Simulation summary

We ran r2SCAN on Hf3ZrAl2 [Fmm2, orthorhombic] and found that its field gradient Vzz (Zr) is 6.97 ×10²¹ V/m², its field gradient's asymmetry (Zr) is 0.14, its quadrupole coupling size (Zr) is 29.7 MHz, its highest NQR line (Zr) is 8.87 MHz, its field gradient Vzz (Al) is 1.42 ×10²¹ V/m² and its field gradient's asymmetry (Al) is 0.23.

When Ba4Ga4SnSe12 [P-421c, tetragonal] is calculated with r2SCAN+rVV10, the field gradient Vzz (Ba) is 7.41 ×10²¹ V/m², the field gradient's asymmetry (Ba) is 0.15, the quadrupole coupling size (Ba) is 42.3 MHz, the highest NQR line (Ba) is 21.2 MHz, the field gradient Vzz (Ga) is -2.86 ×10²¹ V/m² and the field gradient's asymmetry (Ga) is 0.74.

We ran r2SCAN on Zr5SbP2 [I4/mcm] and found that its field gradient Vzz (Sb) is 6.31 ×10²¹ V/m², its field gradient's asymmetry (Sb) is 0.00, its quadrupole coupling size (Sb) is 82.9 MHz, its highest NQR line (Sb) is 24.9 MHz, its field gradient Vzz (P) is 2.32 ×10²¹ V/m² and its field gradient's asymmetry (P) is 0.19.

We ran r2SCAN on Co2Al3 [I4/mmm, tetragonal] and found that its field gradient Vzz (Co) is -1.92 ×10²¹ V/m², its field gradient's asymmetry (Co) is 0.00, its quadrupole coupling size (Co) is 19.5 MHz and its highest NQR line (Co) is 4.17 MHz.